Computed values

Compound, Space group, Case, Method, Remark, Result
ordered Zr₀.₂Ti₀.₈Se₂, P-3m1, "neutral vacant titanium site (site 1 of 2), 45-atom cell", HSE06+D3(BJ), -, electronic density of states near the Fermi level (within about 0.4 eV) 0.210 states/eV per atom
Y2AgZn4Al3, P-4m2, "neutral Zn vacancy (site 2 of 3), 30-atom cell", PBEsol, -, electronic density of states near the Fermi level (within about 0.4 eV) 0.462 states/eV per atom
ordered NbWS₂.₅Se₁.₅, Cm, "neutral vacant sulfur site (site 5 of 5), 24-atom cell", rev-vdW-DF2, "doubtful: the average over energy may be far from the value at the Fermi level itself, and can even change the other way", electronic density of states near the Fermi level (within about 0.4 eV) 0.235 states/eV per atom
MnAl, Pm-3m, "vanadium atom occupying a manganese lattice site, 1 in 16", HSE12s, -, electronic density of states near the Fermi level (within about 0.4 eV) 0.308 states/eV per atom; degree of spin polarisation around E_F -23.34 %; net magnetic moment of the simulation cell (spin only) 61.47 μB; largest on-site spin moment 4.226 μB
TaVPd6, P4/mmm, "Hf substituting for Ta, 1 in 4", WC, -, electronic density of states near the Fermi level (within about 0.4 eV) 0.699 states/eV per atom; net magnetic moment of the simulation cell (spin only) 8.022 μB; largest on-site spin moment 1.957 μB
La₂Cr₂C₃, C2/m, -, r²SCAN+rVV10, -, electronic density of states near the Fermi level (within about 0.4 eV) 0.635 states/eV per atom
1T-NbS₂, P-3m1, -, rVV10, -, electronic density of states near the Fermi level (within about 0.4 eV) 0.556 states/eV per atom
SrMg₃Ag₂, P6/mmm, -, r²SCAN+rVV10, -, electronic density of states near the Fermi level (within about 0.4 eV) 0.487 states/eV per atom
tetragonal Pt₂Si, -, "antimony atom occupying a platinum lattice site, 6.25% Sb", r²SCAN+SOC, -, electronic density of states near the Fermi level (within about 0.4 eV) 0.362 states/eV per atom
CaRh₂GaGe, I4mm, "neutral vacant rhodium site, 25-atom cell", PBEsol, -, electronic density of states near the Fermi level (within about 0.4 eV) 0.474 states/eV per atom
ScFe₂CP, Cmcm, -, HISS, -, electronic density of states near the Fermi level (within about 0.4 eV) 0.282 states/eV per atom
CsZn₄As₃, P4/mmm, -, PBEsol, -, electronic density of states near the Fermi level (within about 0.4 eV) 0.082 states/eV per atom
La2NiCuGe2, P-6m2, "Zr substituting for La, 1 in 8", SOGGA, -, electronic density of states near the Fermi level (within about 0.4 eV) 0.730 states/eV per atom
CaIn₂, P6₃/mmc, "silver atom occupying an indium lattice site, 8.33% Ag", LDA, -, electronic density of states near the Fermi level (within about 0.4 eV) 0.324 states/eV per atom
Co₅Sn₇, I4mm, "ruthenium atom occupying a cobalt lattice site (9-fold site), 1 in 15", MS1, -, electronic density of states near the Fermi level (within about 0.4 eV) 0.578 states/eV per atom
Ti₂IrPtCu₂Al₂, P-4m2, "silicon atom occupying an aluminum lattice site, 1 in 8", r²SCAN+rVV10, -, electronic density of states near the Fermi level (within about 0.4 eV) 0.464 states/eV per atom
MgTi4SnC2, P-6m2, -, LAK, -, electronic density of states near the Fermi level (within about 0.4 eV) 0.484 states/eV per atom
Y₈As₃PS₃, R-3m, "neutral interstitial phosphorus, 30-atom cell", r²SCAN, -, electronic density of states near the Fermi level (within about 0.4 eV) 0.316 states/eV per atom
Au₈Ge, I4/mmm, "neutral germanium-on-gold antisite defect (next to 10 Au and 2 Ge), 27-atom cell", HSE06, -, electronic density of states near the Fermi level (within about 0.4 eV) 0.270 states/eV per atom
LaCuNiGe2, Cmme, "Si substituting for Ge (5-fold site), 1 in 12", HSE06, -, electronic density of states near the Fermi level (within about 0.4 eV) 0.320 states/eV per atom
Ti3Ir2Zn3, P-62m, "neutral Zn-on-Ti antisite, 24-atom cell", HSE06, -, electronic density of states near the Fermi level (within about 0.4 eV) 0.453 states/eV per atom
LaFeCoB₂, I-4m2, -, r²SCAN, "doubtful: the average over energy may be far from the value at the Fermi level itself, and can even change the other way", electronic density of states near the Fermi level (within about 0.4 eV) 0.547 states/eV per atom
Mg3Y3PdCuAl, P3, "neutral Pd-on-Mg antisite, 27-atom cell", r²SCAN, -, electronic density of states near the Fermi level (within about 0.4 eV) 0.697 states/eV per atom
Zr₂TiNbN₄, P4mm, "carbon atom occupying a nitrogen lattice site (next to 4 Nb, 1 Ti and 1 Zr), 1 in 16", r²SCAN, -, electronic density of states near the Fermi level (within about 0.4 eV) 0.367 states/eV per atom